First-principles data

r²SCAN gives Ce2VCdAs2O2 (P-4m2) an average Bader volume of Ce of 19.0 Å³, an average Bader volume of V of 13.7 Å³, an average Bader volume of Cd of 19.0 Å³, an average Bader volume of As of 28.2 Å³ and an average Bader volume of O of 12.8 Å³.

r²SCAN gives Ni2PdGe2 (Pm) an average Bader volume of Ni of 11.6 Å³, an average Bader volume of Pd of 15.8 Å³ and an average Bader volume of Ge of 14.0 Å³.

r2SCAN+U+rVV10 predicts that RbMnSeCl6 (P1) has an average Bader volume of Rb of 28.1 Å³, an average Bader volume of Mn of 11.3 Å³, an average Bader volume of Se of 23.0 Å³ and an average Bader volume of Cl of 31.0 Å³.

r²SCAN gives Ag2CuAuF6 (P-1) an average Bader volume of Ag of 18.1 Å³, an average Bader volume of Cu of 8.7 Å³, an average Bader volume of Au of 17.8 Å³ and an average Bader volume of F of 12.2 Å³.

r²SCAN gives Ba2Au3In2 (C2/m) an average Bader volume of Ba of 29.1 Å³, an average Bader volume of Au of 35.5 Å³ and an average Bader volume of In of 25.5 Å³.

r²SCAN predicts that TaNb (P21/m) has an average Bader volume of Ta of 18.7 Å³ and an average Bader volume of Nb of 17.3 Å³.

r²SCAN gives Zr4C2O (C2/m) an average Bader volume of Zr of 15.6 Å³, an average Bader volume of C of 13.8 Å³ and an average Bader volume of O of 11.6 Å³.

r2SCAN+rVV10 gives CsNaNpTe3 (P2_1/m) an average Bader volume of Cs of 41.8 Å³, an average Bader volume of Na of 10.2 Å³, an average Bader volume of Np of 23.0 Å³ and an average Bader volume of Te of 52.2 Å³.

r²SCAN predicts that Ti2ON2 (P1) has an average Bader volume of Ti of 7.4 Å³, an average Bader volume of O of 12.0 Å³ and an average Bader volume of N of 12.8 Å³.

r2SCAN+rVV10 gives Zn3PCl3 (Pm) an average Bader volume of Zn of 14.3 Å³, an average Bader volume of P of 27.2 Å³ and an average Bader volume of Cl of 31.2 Å³.

r²SCAN predicts that CaAg(SeO3)2 (C2/c) has an average Bader volume of Ag of 18.1 Å³, an average Bader volume of Ca of 12.3 Å³, an average Bader volume of Se of 15.0 Å³ and an average Bader volume of O of 15.3 Å³.

r2SCAN+rVV10 gives Hg2CrTa2Se6 (C2/m) an average Bader volume of Hg of 36.0 Å³, an average Bader volume of Cr of 10.3 Å³, an average Bader volume of Ta of 13.2 Å³ and an average Bader volume of Se of 27.4 Å³.

r²SCAN predicts that BaAu4Al4 (I4/m) has an average Bader volume of Ba of 28.7 Å³, an average Bader volume of Au of 32.6 Å³ and an average Bader volume of Al of 7.7 Å³.

r²SCAN gives LiGdPdSn (F-43m) an average Bader volume of Li of 3.6 Å³, an average Bader volume of Gd of 18.5 Å³, an average Bader volume of Pd of 24.6 Å³ and an average Bader volume of Sn of 30.2 Å³.

r²SCAN predicts that D019 titanium trialuminide has an average Bader volume of Ti of 12.4 Å³ and an average Bader volume of Al of 16.7 Å³.

r²SCAN predicts that LaCo3Sn2 (P63/mmc) has an average Bader volume of La of 25.1 Å³, an average Bader volume of Co of 14.0 Å³ and an average Bader volume of Sn of 25.1 Å³.